First-principles data

Li2RuBr6 [R-3]
functional: HSE06
maximum spin magnetic moment on a single atom: 1.449 μB

SrBiO2Br (010) surface [P2_1/m], film thickness 6.4 Å
functional: r2SCAN
remark: doubtful: the cell's symmetry or starting geometry may have kept it from a lower structure
EA: 1.81 eV

SrAuAs [P63/mmc], Ge substituting for As, 1 in 8
functional: HSE06
theoretical ε(lowest unoccupied) − ε(highest occupied): 0.000 eV

Y6AsSe5 (010) surface [C2/m], film thickness 18.1 Å
functional: r2SCAN
mean NN distance: 2.826 Å
vertical distance between the film's topmost and bottommost nuclei: 16.55 Å
min. internuclear distance: 2.746 Å

yttrium disulfide (001) surface [P2_1/c], film thickness 11.6 Å
functional: TM
remark: doubtful: it includes the strain energy of another functional's geometry
γ_surf: 0.94 J/m^2

RaCd2P2 (radium cadmium phosphide) [I4/mmm], (101) slab, film thickness 12.2 Å
functional: r2SCAN
theoretical VBM–CBM gap: 0.93 eV

1T-tantalum carbosulfide, 2D slab, layer number N = 1
functional: TM
remark: doubtful: it includes the strain energy of another functional's geometry
formation enthalpy: -1.03 eV per atom

ordered Zr0.25Ti0.75Au [P4mm], Nb-on-Zr substitution, substituted fraction x = 1/4
functional: r2SCAN+SOC
mean density of states in a window of roughly ±0.4 eV centred on EF: 0.541 states/eV per atom

Hf2Ni2AlSb (hafnium nickel aluminum antimonide) [I-42d]
functional: HSE06
formation enthalpy: -0.74 eV per atom

ordered VSnS2.5Se1.5 [Cm], 2D slab, layer count 2
functional: r2SCAN+D3(BJ)
WF: 5.95 eV

Hf4GeC2Bi [P-6m2], (11-20) surface, 5.0 Å film
functional: PBEsol
mean density of states in a window of roughly ±0.2 eV centred on EF: 0.667 states/eV per atom

La-Sc-Cu compound LaScCu4 [P6/mmm]
functional: PBEsol
mean density of states in a window of roughly ±0.2 eV centred on EF: 0.734 states/eV per atom
Voigt–Reuss–Hill shear modulus: 24.92 GPa
VRH-averaged elastic modulus E: 68.31 GPa
single-crystal elastic constant C11: 149.6 GPa
single-crystal elastic constant C12: 88.59 GPa
single-crystal elastic constant C13: 61.56 GPa